Computed values

According to DD-r²SCAN, a pair made of a substitutional N impurity at the O site and a vacant O site (N$_\text{O}$–Va$_\text{O}$) in InGaZnO$_{4}$ in P2/m (no cation disorder, O site with first shell of 2 Ga + 2 Zn at mean distance 1.99 Å and O site with first shell of 2 Ga + 2 Zn at mean distance 1.99 Å, net spin moment 1 μB in charge state +2 and 0 μB in charge state +1, charge state +2 being a metastable configuration) (remark: the pair isn't bound at some charges; such barriers missed their lab check, and real ones can be far lower) has a classical electron capture barrier at charge +2 from the configuration coordinate diagram of 0.60 eV, a ΔE$_{b}$ for e⁻ capture (Marcus), initial charge state +2 of 0.74 eV, a classical thermal barrier for hole capture from the 1D configuration-coordinate model, starting charge state +1 of 0.02 eV and a Marcus-theory energy barrier to hole capture, initial charge +1 of 0.01 eV.

At the HSE06 hybrid DFT level, a pair made of a vacancy and Cl in an interstitial position (Va$_\text{Si}$–Cl$_\text{i}$) in Si (overall spin moment 1 μB when the defect charge is +2, 0 μB when it is +1) (remark: may be a broken-symmetry spin state; such barriers missed their lab check, and real ones can be far lower) shows a classical thermal barrier for hole capture from the 1D configuration-coordinate model, starting charge state +1 of 0.02 eV and a Marcus-theory energy barrier to hole capture, initial charge +1 of 0.02 eV.

According to r2SCAN meta-GGA, Ag in an interstitial position (Ag$_\text{i}$) in monoclinic HfO$_{2}$ in P2$_{1}$/c (overall spin moment 0 μB when the defect charge is +1, 1 μB when it is 0) (remark: one charge is never the lowest (negative U); from an extrapolated curve; such barriers missed their lab check, and real ones can be far lower) has a classical electron capture barrier at charge +1 from the configuration coordinate diagram of 0.05 eV and a ΔE$_{b}$ for e⁻ capture (Marcus), initial charge state +1 of 0.06 eV.

According to HSE06 hybrid DFT, a substitutional W impurity at the Ga site (W$_\text{Ga}$) in β-Ga$_{2}$O$_{3}$ in C2/m (Ga site type: 6 × O at mean 2.00 Å, spin polarization 0 μB at q = +3 and 1 μB at q = +2) (remark: from an extrapolated curve; such barriers missed their lab check, and real ones can be far lower) has a classical electron capture barrier at charge +3 from the configuration coordinate diagram of 0.30 eV.

According to HSE06 hybrid DFT, a substitutional Cd impurity at the Si site (Cd$_\text{Si}$) in 4H-SiC (Si(h) site, total magnetization 1 μ_B (q = -1) and 0 μ_B (q = -2)) (remark: from an extrapolated curve; such barriers missed their lab check, and real ones can be far lower) has a classical thermal barrier for hole capture from the 1D configuration-coordinate model, starting charge state -2 of 1.26 eV.

At the HSE06 hybrid DFT level, C in an interstitial position (C$_\text{i}$) in beta-Si$_{3}$N$_{4}$ (N↑ − N↓ equivalent to 1 μB at q = +1 and 2 μB at q = 0, higher-lying local minimum at q = 0) (remark: from an extrapolated curve; such barriers missed their lab check, and real ones can be far lower) shows a classical electron capture barrier at charge +1 from the configuration coordinate diagram of 0.01 eV.

At the DD-r²SCAN level, a substitutional Mg impurity at the Si site (Mg$_\text{Si}$) in α-quartz SiO$_{2}$ in P3$_{2}$21 (overall spin moment 0 μB when the defect charge is 0, 1 μB when it is -1) (remark: it has rearranged away from the named sites; a lower electronic state was found; one vibration describes it poorly; from an extrapolated curve; such barriers missed their lab check, and real ones can be far lower) shows a classical electron capture barrier at charge 0 from the configuration coordinate diagram of 0.05 eV.

At the HISS level, a pair made of a substitutional In impurity at the Ga site and a vacant N site (In$_\text{Ga}$–Va$_\text{N}$) in GaN (overall spin moment 0 μB when the defect charge is +1, 1 μB when it is 0) (remark: the carrier changes its orbital on the way; from an extrapolated curve; such barriers missed their lab check, and real ones can be far lower) shows a classical electron capture barrier at charge +1 from the configuration coordinate diagram of 0.02 eV.